Calculated properties

crystal & symmetry & case & method & remark & result & observed \\
\hline
InGa3As3Sb & Cm & +4.5% uniaxial strain along [001] & PBEsol & - & mean atomic volume 26 A^3/atom & - \\
trigonal ordered InTe0.5Se0.25S0.25 & P3m1 & ordered P3m1 structure with 12% unlike-atom pairs & PBE+D3(BJ) & - & density 5.475 g/cm^3; average nearest-neighbor distance 2.727 Å; unit-cell parameter a 4.154 Å; unit-cell edge length c 33.51 Å & - \\
rhombohedral Cs2FI & R-3m & at 4.5 GPa & PBE & - & unit-cell parameter a 4.399 Å; unit-cell edge length c 24.17 Å; density 5.064 g/cm^3; average nearest-neighbor distance 3.109 Å; shortest Cs nearest-neighbour distance 2.951 Å; d_max from Cs to its first coordination shell 2.951 Å & - \\
glaserite-type K3NaSe2O8 & P-3m1 & +3% uniaxial strain along [1-100], other dimensions held & r²SCAN & without LO-TO splitting & top zone-centre optical mode 926 cm^-1 & - \\
trigonal barium antimonate (BaSb2O6) & P-31m & -1.2% (0001) biaxial strain & r²SCAN & - & wavenumber of the lowest-lying optical phonon at the Brillouin zone centre (negative if imaginary) 92.27 cm^-1 & - \\
orthorhombic AgSbF4 & Cmmm & - & PET-MAD-S 1.6 (machine-learned potential) & - & wavenumber of the lowest-lying optical phonon at the Brillouin zone centre (negative if imaginary) -235.6 cm^-1 & - \\
rhombohedral CdSnS2 & R3m & +1.5% strain along [1-100], no Poisson relaxation & PBE+D3(BJ) & doubtful & static dielectric constant 13 & - \\
monoclinic HfSnSi2O8 & Pm & +2% (001) biaxial strain & PBEsol & - & mean atomic volume 10 A^3/atom & - \\
tetragonal Y2SiWO8 & I-4 & [001] axis strained uniaxially by +1% & PBEsol & - & unit-cell parameter a 5.017 Å; unit-cell edge length c 10.99 Å; density 6.212 g/cm^3; average nearest-neighbor distance 1.831 Å; shortest Y nearest-neighbour distance 2.266 Å; d_max from Y to its first coordination shell 2.433 Å & - \\
HgRuP2 & R3m & at 1.5 GPa & PBE & - & calculated E_gap 0.0 eV & - \\
rhombohedral Li4Ag2ZnSn & R3m & - & PBEsol & - & electronic density of states near the Fermi level (within about 0.2 eV) 0.269 states/eV per atom & - \\
rhombohedral ordered InP0.4As0.4Sb0.2 & R3m & - & PET-OMAD-S (machine-learned potential) & without LO-TO splitting & top zone-centre optical mode 313 cm^-1 & - \\
cubic SZO (SrZrO3) & Pm-3m & constrained to the SrRuO3 lattice & CHGNet 0.3.0 (machine-learned potential) & - & GH 82.23 GPa; polycrystalline Young's modulus (Hill) 226.3 GPa; second-order elastic constant C11 583.0 GPa; second-order elastic constant C12 164.1 GPa; second-order elastic constant C44 38.72 GPa; VRH Poisson's ratio 0.376 & unstrained SrZrO3 (Pnma): Poisson's ratio 0.25; unstrained SrZrO3 (perovskite, Pnma): Young's modulus 170 GPa \\
monoclinic GeC3O8 & C2 & [100] axis strained uniaxially by +1% & r²SCAN & - & d_max from C to its first coordination shell 1.468 Å; average transverse strain -0.246 % & - \\
tetragonal RhCuAl4 & I422 & [001] axis strained uniaxially by +2% & BLYP & doubtful: the k-mesh, or the interpolation on it, may be too coarse & electronic density of states near the Fermi level (within about 0.2 eV) 0.396 states/eV per atom & - \\
orthorhombic LaRuCo2Ga6 & Cmcm & - & PBE & - & formation energy from the elements -0.3 eV atom⁻¹ & - \\